DFT results

Within vdW-DF-cx, Ga2TaNbO8 (I-42d) (remark: doubtful: it includes the strain energy of another functional's geometry) is found to have an energy of mixing from GaNbO4 and GaTaO4 in the I-4m2 structure of 0.412 meV/atom.